{"formula": "a-In–Ga–Zn–O with cation ratio In:Ga:Zn = 2:3:1", "case": "Zn atom (bonded to 4 O; 3.79 Å from the defect) at an O vacancy holding two H (charge +2; as one H on metal and a hydroxyl; the missing O was bonded to 1 In and 2 Ga; nearest metals Ga at 1.9 Å, In at 2.1 Å, Ga at 2.5 Å, In at 3.1 Å and Ga at 3.5 Å)", "xc": "HSE06 on r2SCAN geometries", "remark": "such values missed their lab check; a learned potential made the glass", "C_Q(⁶⁷Zn) [MHz]": 26.5}
{"formula": "Pt(111)/wz-Al₀.₆₇Sc₀.₃₃N(0001)/Pt(111) heterostructure under short-circuit conditions", "case": "8 cation planes, ordered alloy with zigzag chains of the minority cation, fcc Pt strained to the film, abrupt single-domain model, all outermost cations at the top interface replaced by Ga, polarization pointing away from the top interface", "xc": "HSE06 band edges on the r2SCAN+rVV10 line-up", "remark": "this method missed its lab check", "electron barrier height for polarization directed away from the interface [eV]": 1.97, "n-type SBH (polarization into the interface) [eV]": 2.55, "hole injection barrier at the electrode from which the polarization points away [eV]": 2.30, "hole injection barrier at the electrode to which the polarization points [eV]": 1.71}
{"formula": "gaseous B(NH3)", "case": "name: ammineboron", "xc": "B2GP-PLYP-D3(BJ)//ωB97X-D3(BJ)", "remark": "not checked against measurements; the neutral has a lower form; this method's vertical and adiabatic electronic energies are in an impossible order, so at least one is poor", "adiabatic EA (anion relaxes to weakly associated fragments) [eV]": 3.70}
{"formula": "NbN", "sg": "Fm-3m", "case": "in compression along [100], other stresses relaxed", "xc": "r2SCAN meta-GGA", "remark": "in r2SCAN the structure is unstable, or nearly so, even before it's strained", "strain energy at 0.8% compressive strain [meV atom⁻¹]": 1.5, "strain energy at 2% compressive strain [meV atom⁻¹]": 9.4, "strain energy at 4% compressive strain [meV atom⁻¹]": 39.6, "strain energy at 6% compressive strain [meV atom⁻¹]": 97.0, "strain energy at 8% compressive strain [meV atom⁻¹]": 187.8, "strain energy at 10% compressive strain [meV atom⁻¹]": 319.4}